First-principles data

According to r2SCAN meta-GGA, MoSi₂ in I4/mmm, No. 139 (C11b crystal, pulled along [001], hydrostatic confining pressure held at 4 GPa, other stresses relaxed, stress and strain exclude the hydrostatic preload) (remark: past the first instability in r2SCAN) has a minimum Mo–Si distance at maximum stress among atoms that are neighbors in the unstrained crystal of 2.61 Å, a longest Mo-Si distance at maximum stress among pairs that are neighbours in the undeformed lattice of 3.24 Å, a smallest silicon–silicon separation at maximum stress between atoms that were neighbours at zero strain of 2.84 Å and a length of the longest original Si–Si bond at the stress maximum of 2.85 Å.

At the rev-vdW-DF2//r2SCAN+rVV10 level, the reaction O-H* + SnMe4 → O-SnMe3* + CH4 (first ligand exchange) on β-Ga₂O₃(010), hydroxylated, terminal OH 5.8 nm⁻², bridging OH 5.8 nm⁻² (1.37 nm² surface cell) (remark: r2SCAN+rVV10 missed its lab check on barriers) shows an activation barrier from the adsorbed state of 1.36 eV, an ETS relative to separated reactants of 0.87 eV, a reverse reaction barrier relative to the adsorbed product state of 2.00 eV and an overall barrier height, largest energy difference between any state and a later, higher one, counting desorption of 1.36 eV.